Relaxed structures from a DFT study of the gas-phase protolysis TaH2Cp2F + HF → TaHCp2F2 + H2

They can include metastable forms and fragments. Learned potentials proposed many of the starting structures.

A free molecule (10 C, 1 F, 12 H and 1 Ta atoms, singlet), relaxed in ωB97X-D3(BJ):
24
pbc="F F F"
Ta 0.115 0.307 -0.355
C -0.795 2.136 1.007
H -1.468 2.829 0.506
C -1.172 0.917 1.599
H -2.19 0.548 1.718
C 0.026 0.255 2.031
H 0.076 -0.685 2.576
C 1.129 1.069 1.684
H 2.172 0.878 1.922
C 0.62 2.223 1.004
H 1.212 3.04 0.6
C -0.072 -2.046 0.01
H 0 -2.469 1.01
C 1.005 -1.859 -0.888
H 2.045 -2.121 -0.711
C 0.47 -1.309 -2.097
H 1.04 -1.039 -2.984
C -0.938 -1.232 -1.951
H -1.621 -0.793 -2.675
C -1.28 -1.646 -0.651
H -2.284 -1.668 -0.228
F -1.123 1.378 -1.515
H 1.83 0.093 -0.194
H 1.204 1.194 -1.416

The reactants' complex (10 C, 2 F, 13 H and 1 Ta atoms, singlet), relaxed in ωB97X-D3(BJ):
26
pbc="F F F"
Ta 0.142 0.064 -0.243
C 0.746 1.923 1.127
H 1.146 2.825 0.67
C -0.624 1.685 1.42
H -1.44 2.352 1.149
C -0.75 0.401 1.979
H -1.679 -0.079 2.284
C 0.566 -0.157 2.09
H 0.819 -1.12 2.529
C 1.491 0.793 1.591
H 2.574 0.697 1.591
C 0.962 -2.017 -1.084
H 2.021 -2.264 -1.1
C 0.228 -1.396 -2.145
H 0.64 -1.046 -3.089
C -1.137 -1.367 -1.766
H -1.938 -0.901 -2.336
C -1.256 -1.885 -0.462
H -2.177 -1.968 0.114
C 0.049 -2.303 -0.041
H 0.289 -2.798 0.898
F -1.336 1.199 -1.125
H 1.854 -0.073 -0.425
H 0.992 1.069 -1.408
F -1.029 3.656 -1.042
H -1.155 2.711 -1.177
